{"formula": "SnTaS2", "sg": "P63/mmc", "case": "r2SCAN structure", "xc": "LAK", "specific Sharvin conductance, (0001) plane [×10¹⁵ S/m²]": 0.111, "specific Sharvin conductance, (101̄0) plane [×10¹⁵ S/m²]": 0.382, "specific Sharvin conductance, (112̄0) plane [×10¹⁵ S/m²]": 0.365, "specific Sharvin conductance, (101̄1) plane [×10¹⁵ S/m²]": 0.382}
{"formula": "LuAu₃", "sg": "Pmmn", "case": "r2SCAN-relaxed structure, a < c < b", "xc": "PBEsol", "specific Sharvin conductance, (111) plane [×10¹⁵ S/m²]": 0.532}
{"formula": "ZrMoSi", "sg": "Pnma", "case": "r2SCAN structure, axes b < a < c", "xc": "r²SCAN", "specific Sharvin conductance, (111) plane [×10¹⁵ S/m²]": 0.324}
{"formula": "Cu3Au-type ScPt₃", "case": "geometry optimized at the r²SCAN level", "xc": "PBEsol", "specific Sharvin conductance, (001) plane [×10¹⁵ S/m²]": 0.714, "specific Sharvin conductance, (110) plane [×10¹⁵ S/m²]": 0.720, "specific Sharvin conductance, (111) plane [×10¹⁵ S/m²]": 0.754}
{"formula": "YAu", "sg": "Cmcm", "case": "r2SCAN-relaxed structure, a < c < b", "xc": "HSE06", "specific Sharvin conductance, (111) plane [×10¹⁵ S/m²]": 0.514}
{"formula": "TiNiGe", "sg": "Pnma", "case": "r²SCAN meta-GGA geometry, axes labelled c, a, b from longest to shortest", "xc": "PBEsol", "specific Sharvin conductance, (001) plane [×10¹⁵ S/m²]": 0.0611, "specific Sharvin conductance, (100) plane [×10¹⁵ S/m²]": 0.0497, "specific Sharvin conductance, (010) plane [×10¹⁵ S/m²]": 0.0799, "specific Sharvin conductance, (110) plane [×10¹⁵ S/m²]": 0.0758, "specific Sharvin conductance, (101) plane [×10¹⁵ S/m²]": 0.0575, "specific Sharvin conductance, (011) plane [×10¹⁵ S/m²]": 0.0777}
{"formula": "YRh₅", "sg": "P6/mmm", "case": "geometry optimized at the r²SCAN level", "xc": "r²SCAN", "specific Sharvin conductance, (0001) plane [×10¹⁵ S/m²]": 1.16, "specific Sharvin conductance, (101̄0) plane [×10¹⁵ S/m²]": 0.870, "specific Sharvin conductance, (112̄0) plane [×10¹⁵ S/m²]": 0.906, "specific Sharvin conductance, (101̄1) plane [×10¹⁵ S/m²]": 1.12}
{"formula": "Ca₂Zn₃Sn₆", "sg": "Cmcm", "case": "at the r2SCAN equilibrium geometry, lattice constants ordered c < a < b", "xc": "r2SCAN with spin–orbit coupling", "specific Sharvin conductance, (111) plane [×10¹⁵ S/m²]": 0.195}
{"formula": "LaNiIn4", "sg": "Cmcm", "case": "r2SCAN structure, axes a < c < b", "xc": "r²SCAN", "specific Sharvin conductance, (001) plane [×10¹⁵ S/m²]": 0.414, "specific Sharvin conductance, (100) plane [×10¹⁵ S/m²]": 0.445, "specific Sharvin conductance, (010) plane [×10¹⁵ S/m²]": 0.304, "specific Sharvin conductance, (110) plane [×10¹⁵ S/m²]": 0.436, "specific Sharvin conductance, (101) plane [×10¹⁵ S/m²]": 0.429, "specific Sharvin conductance, (011) plane [×10¹⁵ S/m²]": 0.393}
{"formula": "Pt₅AgSi", "sg": "P4/mmm", "case": "geometry optimized at the r²SCAN level", "xc": "LAK", "specific Sharvin conductance, (001) plane [×10¹⁵ S/m²]": 0.880, "specific Sharvin conductance, (100) plane [×10¹⁵ S/m²]": 0.851, "specific Sharvin conductance, (110) plane [×10¹⁵ S/m²]": 0.844, "specific Sharvin conductance, (101) plane [×10¹⁵ S/m²]": 0.896, "specific Sharvin conductance, (111) plane [×10¹⁵ S/m²]": 0.853}
{"formula": "Lu₅Ni₂In₄", "sg": "Pbam", "case": "at the r2SCAN equilibrium geometry, lattice constants ordered c < a < b", "xc": "r2SCAN with spin–orbit coupling", "specific Sharvin conductance, (001) plane [×10¹⁵ S/m²]": 0.455, "specific Sharvin conductance, (100) plane [×10¹⁵ S/m²]": 0.277, "specific Sharvin conductance, (010) plane [×10¹⁵ S/m²]": 0.187, "specific Sharvin conductance, (110) plane [×10¹⁵ S/m²]": 0.270, "specific Sharvin conductance, (101) plane [×10¹⁵ S/m²]": 0.463, "specific Sharvin conductance, (011) plane [×10¹⁵ S/m²]": 0.455}
{"formula": "Ir₃Si", "sg": "I4/mcm", "case": "geometry optimized at the r²SCAN level", "xc": "r²SCAN", "specific Sharvin conductance, (001) plane [×10¹⁵ S/m²]": 0.399, "specific Sharvin conductance, (100) plane [×10¹⁵ S/m²]": 0.387, "specific Sharvin conductance, (110) plane [×10¹⁵ S/m²]": 0.391, "specific Sharvin conductance, (101) plane [×10¹⁵ S/m²]": 0.398, "specific Sharvin conductance, (111) plane [×10¹⁵ S/m²]": 0.401}
{"formula": "Hf5Si3", "sg": "P63/mcm", "case": "r2SCAN structure", "xc": "LAK", "specific Sharvin conductance, (0001) plane [×10¹⁵ S/m²]": 0.382, "specific Sharvin conductance, (101̄0) plane [×10¹⁵ S/m²]": 0.261, "specific Sharvin conductance, (112̄0) plane [×10¹⁵ S/m²]": 0.259, "specific Sharvin conductance, (101̄1) plane [×10¹⁵ S/m²]": 0.360}
{"formula": "CaPdAl", "sg": "Pbcm", "case": "r2SCAN structure, axes c < a < b", "xc": "PBEsol", "specific Sharvin conductance, (001) plane [×10¹⁵ S/m²]": 0.382, "specific Sharvin conductance, (100) plane [×10¹⁵ S/m²]": 0.234, "specific Sharvin conductance, (010) plane [×10¹⁵ S/m²]": 0.499, "specific Sharvin conductance, (110) plane [×10¹⁵ S/m²]": 0.371, "specific Sharvin conductance, (101) plane [×10¹⁵ S/m²]": 0.320, "specific Sharvin conductance, (011) plane [×10¹⁵ S/m²]": 0.415}
{"formula": "Heusler ScPd₂Sn", "sg": "Fm3̄m", "case": "geometry optimized at the r²SCAN level", "xc": "LAK", "specific Sharvin conductance, (001) plane [×10¹⁵ S/m²]": 0.501, "specific Sharvin conductance, (110) plane [×10¹⁵ S/m²]": 0.544, "specific Sharvin conductance, (111) plane [×10¹⁵ S/m²]": 0.565}
{"formula": "AuTe₂I", "sg": "Pmma", "case": "r2SCAN-optimized geometry with lattice parameters b < c < a", "xc": "r2SCAN with spin–orbit coupling", "remark": "without dispersion, so weakly bound layers or chains may lie too far apart; its Fermi surface is small, so slight doping could change this greatly", "specific Sharvin conductance, (111) plane [×10¹⁵ S/m²]": 0.0529}